transition-state theory on r2SCAN+rVV10 gives tricarbonyl(trimethylenemethane)ruthenium adsorbed on a full inhibitor layer of acetic acid (bound by AcOH + OH* → C2H3O2* + H2O; 3.4 per nm²), less one molecule per cell, on amorphous WO₃ with 4.1 OH/nm² (model of the native oxide on W) (surface cell area 1.46 nm², p = 10 Pa) (remark: not checked against measurements; one patch of a glass that a learned potential made; with estimated vibrations) a log10(equilibrium coverage) of the molecularly adsorbed species at 250 °C, as a fraction of sites and with reactions neglected of -6.9.
transition-state theory on rev-vdW-DF2//r2SCAN+rVV10 gives tricarbonyl(cycloheptatriene)molybdenum adsorbed on O-covered TiN(111) (1 ML O in the sites the next N layer would occupy), 1/3 of the O carrying H (surface cell area 0.93 nm², p = 10 Pa) (remark: not checked against measurements) a log10(equilibrium coverage) of the molecularly adsorbed species at 250 °C, as a fraction of sites and with reactions neglected of -7.2.
transition-state theory on ωB97M-V//r2SCAN+rVV10 predicts that imidazole adsorbed on SiOCH, modeled as methylated amorphous SiO₂ with 2.8 Si-CH₃ and 1.4 OH per nm² (surface cell area 1.45 nm², p = 10 Pa) (remark: not checked against measurements; one patch of a glass that a learned potential made; the slab may have a lower form) has a log10(equilibrium coverage) of the molecularly adsorbed species at 250 °C, as a fraction of sites and with reactions neglected of -3.7.
transition-state theory on rev-vdW-DF2//r2SCAN+rVV10 gives bis(cyclopentadienyl)dihydridomolybdenum adsorbed on a-Al₂O₃ (7.2 OH/nm²) (surface cell area 1.11 nm², p = 10 Pa) (remark: not checked against measurements; one patch of a glass that a learned potential made; the slab has a lower form) a log10(equilibrium coverage) of the molecularly adsorbed species at 250 °C, as a fraction of sites and with reactions neglected of -4.7.
transition-state theory on optB88-vdW//r2SCAN+rVV10 predicts that tetrakis(dimethylamido)hafnium adsorbed on a full inhibitor layer of (dimethylamino)trimethylsilane (bound by SiMe3(NMe2) + H* → SiC3H9* + C2H7N; 3.9 per nm²) on a-Ta₂O₅ (4.7 OH/nm²) (surface cell area 1.27 nm², p = 10 Pa) (remark: not checked against measurements; one patch of a glass that a learned potential made; the slab has a lower form; with estimated vibrations) has a log10(equilibrium coverage) of the molecularly adsorbed species at 250 °C, as a fraction of sites and with reactions neglected of -6.9.
transition-state theory on HSE06-D3(BJ)//r2SCAN+rVV10 predicts that tetrakis(dimethylamido)hafnium adsorbed on a full inhibitor layer of butanal (bound by butanal + H* → C4H9O*; 3.0 per nm²), less one molecule per cell, on hydroxylated monoclinic ZrO₂(1̄11) facet bearing 4.5 bridging OH groups per square nanometer (surface cell area 1.33 nm², p = 10 Pa) (remark: not checked against measurements; with estimated vibrations) has a log10(equilibrium coverage) of the molecularly adsorbed species at 250 °C, as a fraction of sites and with reactions neglected of -0.6.
transition-state theory on optB88-vdW//r2SCAN+rVV10 gives tricarbonyl(trimethylenemethane)ruthenium adsorbed on a full inhibitor layer of 3-hexyne (bound by hexyne → C6H9* + ½ H2; 3.3 per nm²) on bare Mo(110) (1.54 nm² cell, gas at 10 Pa) (remark: not checked against measurements; with estimated vibrations) a log10(equilibrium coverage) of the molecularly adsorbed species at 250 °C, as a fraction of sites and with reactions neglected of -8.5.
transition-state theory on optB88-vdW//r2SCAN+rVV10 predicts that HfI4 adsorbed on a full inhibitor layer of butylphosphonic acid (bound by BuPO3H2 + OH* → PC4H10O3* + H2O; 3.3 per nm²) on a-HfO₂ (6.7 OH/nm²) (surface cell area 1.19 nm², p = 10 Pa) (remark: not checked against measurements; one patch of a glass that a learned potential made; with estimated vibrations) has a log10(equilibrium coverage) of the molecularly adsorbed species at 250 °C, as a fraction of sites and with reactions neglected of -7.2.
transition-state theory on ωB97M-V//r2SCAN+rVV10 gives Mo(CO)6 adsorbed on a full inhibitor layer of HCOOH (bound by HCOOH + NH2* → CHO2* + NH3; 4.3 per nm²), less one molecule per cell, on a-Si₃N₄ surface bearing 4.3 NH₂ groups and 4.3 NH groups per nm² (surface cell area 1.16 nm², p = 10 Pa) (remark: not checked against measurements; one patch of a glass that a learned potential made; the slab has a lower form; with estimated vibrations) a log10(equilibrium coverage) of the molecularly adsorbed species at 250 °C, as a fraction of sites and with reactions neglected of -6.5.
transition-state theory on r2SCAN+rVV10 gives MoO2Cl2 adsorbed on bare Ru(0001) (1.01 nm² cell, gas at 10 Pa) (remark: the adsorbed molecule has a nearly broken bond) a log10(equilibrium coverage) of the molecularly adsorbed species at 250 °C, as a fraction of sites and with reactions neglected of 0.0.
transition-state theory on rev-vdW-DF2//r2SCAN+rVV10 predicts that HfCl4 adsorbed on a full inhibitor layer of acetylacetone (enol) (bound by Hacac → C5H7O2* + ½ H2; 2.7 per nm²) on pristine W(110) (surface cell area 1.48 nm², p = 10 Pa) (remark: not checked against measurements; with estimated vibrations) has a log10(equilibrium coverage) of the molecularly adsorbed species at 250 °C, as a fraction of sites and with reactions neglected of -10.4.
transition-state theory on r2SCAN+rVV10 gives TaCl5 adsorbed on a full inhibitor layer of aniline (bound by aniline → C6H6N* + ½ H2; 5.4 per nm²), less one molecule per cell, on pristine Cu(111) (surface cell area 1.48 nm², p = 10 Pa) (remark: not checked against measurements; with estimated vibrations) a log10(equilibrium coverage) of the molecularly adsorbed species at 400 °C, as a fraction of sites and with reactions neglected of -10.3.
transition-state theory on r2SCAN+rVV10 predicts that tetraisopropoxohafnium adsorbed on Co native oxide surface model: wurtzite CoO(0001), 5.7 OH/nm², all bridging (surface cell area 1.40 nm², p = 10 Pa) (remark: not checked against measurements; includes a rearrangement of the surface) has a log10(equilibrium coverage) of the molecularly adsorbed species at 250 °C, as a fraction of sites and with reactions neglected of 0.0.
transition-state theory on r2SCAN+rVV10 gives dimethylbis(methylcyclopentadienyl)hafnium adsorbed on H/Si(100)-(2×1) at one H per dimer atom (surface cell area 1.18 nm², p = 10 Pa) (remark: not checked against measurements; crowded by its periodic images) a log10(equilibrium coverage) of the molecularly adsorbed species at 250 °C, as a fraction of sites and with reactions neglected of -8.9.
transition-state theory on r2SCAN+rVV10 gives aniline adsorbed on wurtzite ZnO(0001) surface hydroxylated with 5.6 OH/nm² at bridging sites (surface cell area 1.08 nm², p = 10 Pa) (remark: not checked against measurements; includes a rearrangement of the surface; the polar slab has an unscreened field) a log10(equilibrium coverage) of the molecularly adsorbed species at 250 °C, as a fraction of sites and with reactions neglected of 0.0.
transition-state theory on optB88-vdW//r2SCAN+rVV10 gives trichloro(cyclopentadienyl)hafnium adsorbed on a-TiO₂ (4.1 OH/nm²) (surface cell area 1.46 nm², p = 10 Pa) (remark: not checked against measurements; one patch of a glass that a learned potential made) a log10(equilibrium coverage) of the molecularly adsorbed species at 250 °C, as a fraction of sites and with reactions neglected of -0.3.
transition-state theory on r2SCAN+rVV10 predicts that bis(ethylcyclopentadienyl)ruthenium adsorbed on a full inhibitor layer of aniline (bound by aniline → C6H6N* + ½ H2; 3.4 per nm²) on bare WC(0001), ending in W (surface cell area 0.88 nm², p = 10 Pa) (remark: not checked against measurements; crowded by its periodic images; with estimated vibrations) has a log10(equilibrium coverage) of the molecularly adsorbed species at 250 °C, as a fraction of sites and with reactions neglected of -4.7.